First-principles data

* [Fe(CH$_2$N$_5$)(OH)(H$_2$O)$_4$](aq), octahedral, quintet, ligand bound by 1 ring N; ligand, in any protonation state: 5-aminotetrazolate: ωB97M-V/SMD//B3LYP-D4 with 12 explicit outer waters summed IAO partial charge of the outer waters -0.12 e
* [Bi(CH$_3$N$_5$)$_2$(OH)$_2$(H$_2$O)$_2$]⁺(aq), octahedral, singlet, ligand bound by 2 ring N, protonated at ring N ×2; ligand, in any protonation state: 5-aminotetrazolate: ωB97M-V/SMD//B3LYP-D4 with 12 explicit outer waters summed IAO partial charge of the outer waters 0.12 e